Simulation summary

Compound, Space group, System, Theory, Remark, Result, expt.
Pb4GeTe5, "R-3m, rhombohedral", -, PBEsol, -, G_Hill 29.90 GPa; Young's modulus (Voigt–Reuss–Hill average) 73.93 GPa; elastic stiffness constant C11 84.26 GPa; elastic stiffness constant C12 18.72 GPa; elastic stiffness constant C13 35.92 GPa, -
C40 NbSi2, P6222, +1.5% biaxial strain in the (10-10) plane, LDA, -, calculated VBM–CBM gap 0.00 eV, "unstrained NbSi2 (P6222): band gap = 0 eV (a metal, no gap)"
Fe2TaB, "Cmcm, orthorhombic", -, LDA, doubtful: it includes the strain energy of another functional's geometry, formation energy from the elements -0.50 eV/atom, -
CaAt2, "P-3m1, trigonal", +1% biaxial strain in the (0001) plane, MS1, -, electron effective mass m* 0.23 mₑ, -
Pt4TaSe8Te2, "P3m1, trigonal", -, r2SCAN+D3(BJ), -, D(E) averaged from about 0.4 eV below to about 0.4 eV above EF 0.300 states/eV per atom; G_Hill 25.99 GPa; Young's modulus (Voigt–Reuss–Hill average) 64.44 GPa; elastic stiffness constant C11 151.6 GPa; elastic stiffness constant C12 47.26 GPa; elastic stiffness constant C13 25.31 GPa, -
Cd3HgS3Te, "P3m1, trigonal", on the lattice of HgMg3S3Te, PBEsol, -, bulk modulus B 70 GPa, -
SeO3, "P-42_1c, tetragonal", at 2 GPa, rev-vdW-DF2, doubtful, hole effective mass (harmonic mean over directions) 6.495 mₑ, -
NpPt, Cmcm, "+3% biaxial strain in the (001) plane, other dimensions held", PBEsol, -, avg. NN distance rNN 2.866 angstrom; distance from platinum to the closest atom in its first coordination shell 2.866 angstrom; longest Pt bond length in the first coordination shell 3.159 angstrom, -
alpha-Sr2VO4, I4/mmm, "-1.5% biaxial strain in the (100) plane, other dimensions held", HSE06, "doubtful: the cells may be in different spin or electronic states, so their differences needn't come from the stated change", maximum spin magnetic moment on a single atom 0.942 μ_B, -
Ac2SeH4, "R-3m, rhombohedral", on the lattice of Ac2SH4, HSE06, -, bulk modulus B 77 GPa, -
Ca10N4SeS3, "P1, triclinic", -, PBEsol, -, atomic volume 20.4 Å³ per atom, -
AuCs5O2Te, "P4/mmm, tetragonal", -, revTPSS, -, energy at which optical absorption first reaches 10 per micrometre 2.797 eV; optical reflectance for 589 nm light 13.81 %; index of refraction at 589 nm 2.181; extinction coefficient κ (λ = 589 nm) 0.053; index of refraction at 193 nm 1.455; extinction coefficient κ (λ = 193 nm) 0.974, -
Al3GaP3As, "P3m1, trigonal", -, PBEsol+D3, -, atomic volume 21.0 Å³ per atom, -
rock-salt BaS, Fm-3m, "+2.4% biaxial strain in the (111) plane, other dimensions held", PBEsol, -, strain energy 11.02 meV/atom; avg. in-plane stress (+ = tension) 2.288 GPa, -
ordered MgTe0.5S2.5, "C2/c, monoclinic", -, r2SCAN, -, atomic volume 21.9 Å³ per atom, -
Ag4Au3Sr2, "Fmmm, orthorhombic", -0.75% uniaxial strain along [001], HSE06, -, atomic volume 22.1 Å³ per atom, -